First-principles data

CaF2 (Fm-3m), Cr substituting for Ca, 1 in 8 by r²SCAN+rVV10 -> cell spin magnetic moment 4 Bohr magnetons, largest local magnetic moment (spin contribution) 3.443 Bohr magnetons
tetragonal Zr3GeO8 (I-42m, No. 121), Ag_Zr center (8-fold site), sublattice concentration 1/6 by HSE06 -> theoretical widest band gap in the vicinity of the Fermi level 4.028 eV, theoretical occupied-unoccupied gap 0.479 eV, cell spin magnetic moment 1 Bohr magnetons, largest local magnetic moment (spin contribution) 0.267 Bohr magnetons
MoCo4Pt (F-43m), neutral Mo-on-Pt antisite, 24-atom cell, from the pure elements by SevenNet-l3i5 (machine-learned potential) -> defect formation energy -0.4 eV
tetragonal Zr2Ti2CrN5 (I4/mmm, No. 139) by r²SCAN+rVV10 (remark: doubtful: it includes the strain energy of another functional's geometry) -> E_form -1.7 eV atom⁻¹
Sc2Cu2Zn (P4/mbm) by mBEEF -> DOS near E_F (about ±0.2 eV) 0.883 states/eV per atom
SrCaRu4Ga10 (C2/m) by r2SCAN -> V/N 18 Å³/atom
(100) tetragonal Ni5Zn2As surface (I4/mmm, No. 139), 5.4 Å thick film by LDA -> DOS near E_F (about ±0.2 eV) 0.957 states/eV per atom
trigonal TaNbAgS4 (P3m1, No. 156), 2D sheet, thickness 1 layer by HSE03+SOC (remark: doubtful) -> WF 6.0 eV
HfTiCu3 (P4/nmm) by r2SCAN -> E_form -0.1 eV atom⁻¹
tetragonal iron digermanide (I4/mcm, No. 140), Pd_Ge center, sublattice concentration 1/16 by HSE06 (remark: doubtful) -> substitution energy -0.4 eV
tetragonal ordered LaGa0.8Al0.2 (P4/mmm, No. 123) by vdW-DF2 -> theoretical bandgap energy 0.0 eV
tetragonal HfMoO4 (I4_1/amd, No. 141), Sb_Mo center, sublattice concentration 1/4 by SOGGA -> cell spin magnetic moment 5.001 Bohr magnetons, largest local magnetic moment (spin contribution) 1.691 Bohr magnetons